Simulation summary

r2SCAN gives a Bi substitutional (Bi_Ti) in titanium (space group P63/mmc, no. 194) a Bi site moment, m(Bi) of 0 μB, a trace of the relaxation volume tensor of 6.7 Å³ and a nearest Bi–Ti separation of 2.94 Å.